Simulation summary

Within PBEsol, Sr$_2$TiSnO$_6$ (100) [I4/m] (5.7 Å film) is found to have a VBM depth below vacuum of 5.5 eV.
C substituting for N in rock-salt YN [Fm-3m] (1 in 16) was studied in PBE, where its a equals 4.916 angstrom, its mean dopant-site bond length (CN = 6) equals 2.480 angstrom and its per-atom volume change ΔV/V$_0$ equals 0.702 %.
B$_2$NP [P3m1] was studied in PBE, where its mean atomic volume equals 9 Å3/atom.
The (100) surface of Co2NiSi6 [I4/mmm] (3.8 Å film) was studied in r2SCAN+rVV10 (remark: doubtful: it includes the strain energy of another functional's geometry), where its surface formation energy equals 1.9 J/m2.
The (10-10) surface of B6N3AsP2 [P31m] (13.0 Å film) was studied in LDA, where its conduction band minimum below the vacuum level equals 4.3 eV.
Within PBE+D3(BJ), Ge substituting for Bi in In$_2$SbBi [P4mm] (1 in 8) (remark: doubtful) is found to have a density of states N(E) averaged over approximately E$_F$ ± 0.4 eV of 0.341 states/eV per atom.
Si substituting for Ga in In$_3$GaAs$_4$ [R3m] (1 in 4) was studied in PET-OMat-S (machine-learned potential), where its substitutional energy equals 1.0 eV.
Within PBEsol, the (010) surface of Li4GeSiS6 [Cm] (11.8 Å film) (remark: doubtful: it includes the strain energy of another functional's geometry) is found to have a surface formation energy of 0.3 J/m2.
In$_6$PAs$_3$Sb$_2$ [P3m1] was studied in WC, where its density of states N(E) averaged over approximately E$_F$ ± 0.4 eV equals 0.503 states/eV per atom.
CdZnTe$_2$ [R3m] was studied in PBE, where its a equals 4.520 angstrom, its lattice parameter c equals 22.29 angstrom, its theoretical density equals 5.470 g/cm3, its mean nearest-neighbour distance equals 2.728 angstrom and its smallest interatomic separation equals 2.676 angstrom.
Within PBEsol, neutral Sn on the Ge site in SnGeO$_4$ [Cmmm] (24-atom cell) is found to have an average nearest-neighbor outward relaxation at the defect site of 0.103 angstrom and a maximum displacement of a host atom from its unrelaxed position of 0.124 angstrom.
A sheet of In4Ga2Se3S3 was studied in SCAN (remark: doubtful: it includes the strain energy of another functional's geometry), where its mixing enthalpy ΔH$_{mix}$ with respect to In$_2$GaSe$_3$ and In$_2$GaS$_3$ in the same 2D structure equals 5.907 meV per atom.